Na3AuS2 (R-3c) by r2SCAN => formation energy relative to the convex hull 0.0 meV atom⁻¹, E_coh 3.16 eV per atom, crystallographic density D_x 3.95 g/cm³, formation enthalpy with spin-orbit coupling -1.059 eV per atom